Calculated properties

| formula | functional | remark | breaking Hf-C bond distance at the TS [Å] | transition-state net Bader charge of the adsorbate [e] | ZPE(TS) − ZPE(reactant state) [eV] |
|---|---|---|---|---|---|
| reaction HfCpNCl* → HfNCl* + (Cp)* on Hf/N-terminated HfN(100) | rev-vdW-DF2 | the saddle has no imaginary mode on a rigid slab; close to its periodic image, so may depend on the cell's size; the barrier may be too low, as DFT didn't follow the whole path; DFT didn't follow the whole path | 3.03 | -1.29 | -0.05 |